Computed values

1. tetragonal Cr2Sc2Ba3As2O5 (I4/mmm, no. 139): HSE06 calculated band-gap energy 0.00 eV
2. Cs2PdPu3O12 (R-3): r²SCAN+U μ0M 0.22 T
3. monoclinic Mn2NiTe3 (P2_1/m, no. 11): r²SCAN+rVV10 modulus of the Ni atomic spin moment with SO coupling 0.53 Bohr magnetons, modulus of the Mn atomic spin moment with SO coupling 4.03 Bohr magnetons
4. monoclinic MnCrP2 (P2_1/m, no. 11): r2SCAN volume 14.4 Å^3/atom
5. Ag5Zn4In (P4/mmm): r2SCAN electron occupation of the 4d subshell per silver atom 9.8, occupied Ag 4d band center relative to the Fermi level -5.46 eV, electron occupation of the 3d subshell per zinc atom 10, occupied Zn 3d band center relative to the Fermi level -7.90 eV, electron occupation of the 5s subshell per indium atom 1.3, occupied In 5s band center relative to the Fermi level -5.82 eV
6. Cu2Ga2Se3S (C2): r2SCAN mean Bader basin volume V_Bader of Cu 14.8 Å3, mean Bader basin volume V_Bader of Ga 14.2 Å3, mean Bader basin volume V_Bader of Se 28.3 Å3, mean Bader basin volume V_Bader of S 24.7 Å3
7. monoclinic Au6NbHf (C2/m, no. 12): r2SCAN mean net atomic charge of Hf from Bader analysis 1.94 e, mean net atomic charge of Nb from Bader analysis 1.52 e, mean net atomic charge of Au from Bader analysis -0.58 e
8. RbUO3I (P21/m): r²SCAN+rVV10 electron occupation of the 2p subshell per oxygen atom 4.4, occupied O 2p band center relative to the valence band maximum -3.16 eV, electron occupation of the 5p subshell per iodine atom 5.3, occupied I 5p band center relative to the valence band maximum -1.06 eV